Computed values

Boltzmann equation in PET-MAD, on a structure that the potential relaxed and DFT didn't gives NaCo2AuO4 (P-6m2) (temperature: 300) a Tr(κL)/3 at 300 K (BTE, ML interatomic potential) of 38.11 W m-1 K-1, a highest principal lattice thermal conductivity at 300 K from the Peierls–Boltzmann equation with a machine-learned force field of 54.25 W m-1 K-1, a smallest principal value of the MLIP-based BTE lattice thermal conductivity tensor at 300 K of 5.85 W m-1 K-1, a κph anisotropy ratio (max/min, 300 K, MLFF + BTE) of 9.28, a directionally averaged lattice thermal conductivity κL of the isotopically pure crystal at 300 K from the phonon BTE with an ML potential of 38.15 W m-1 K-1 and a relative weight of the four-phonon channel in the scattering of phonons that carry heat, from MLIP-based Boltzmann transport at 300 K of 6 %.
LDA gives SnTa2MoS6 (P-6m2, no. 187) a theoretical density of 6.93 g cm⁻³ and a density of states at the Fermi energy of 0.34 per eV per atom.
r²SCAN+rVV10 predicts that HgTl3Bi (R3m, no. 160) has a total magnetic moment per atom of 0.00 μB per atom.
r²SCAN predicts that Ga2SnAs2 (Imm2, no. 44) has a total magnetic moment per atom of 0.00 μB per atom.
PBE gives SrW2P2 (P-6m2, no. 187) an average volume per atom of 23.6 Å³/atom.
DD-r²SCANH with spin-orbit coupling predicts that Cs2SnF4 (Fmm2, no. 42) has an offset of the lowest direct gap above the band gap computed with DD-r²SCANH of 0.19 eV.
r²SCAN gives Ti6HgIn (Pm-3, no. 200) a formation enthalpy of -0.16 eV per atom.
linear response in PBEsol predicts that LiCaAl2 (R-3m) has an EPC constant λ of 0.39.
HSE06 predicts that copper(I) sulfate (Cu2SO4) (Fddd, no. 70) has a calculated bandgap of 3.02 eV.
r²SCAN gives NdCuOTe (P4/nmm, no. 129) a theoretical density of 7.36 g cm⁻³ and an E_compound − E_competing phases of 22 meV per atom.
r²SCAN, of the electrons alone, at long wavelengths predicts that Rb2TiF6 (P63mc) has a refractive index of 1.483 and a birefringence Δn of 0.016.
PBEsol gives Li3PdH4 (P-3m1, no. 164) a theoretical density of 3.31 g cm⁻³ and a density of states at the Fermi energy of 0.05 per eV per atom.
r²SCAN predicts that Sc3FeC4 (Immm, no. 71) has a theoretical density of 4.42 g cm⁻³, an E_coh of 6.40 eV per atom and a density of states at the Fermi energy of 0.252 per eV per atom.
r²SCAN gives Rb2Se (Pnma) a theoretical density of 3.54 g cm⁻³, an E_compound − E_competing phases of 11 meV per atom and an E_coh of 2.59 eV per atom. When Rb2Se (Fm-3m) is measured, the cohesive energy is 2.78 eV per atom (heats of formation). When Rb2Se (cubic, Fm-3m) is measured, the density is 3.22 g/cm³ (298 K).
r²SCAN gives LiSn (P2/m, no. 10) a B0 of 38 GPa.
r²SCAN gives BaSr2SiO (Imma, no. 74) an average electron effective mass of 0.57 m_0.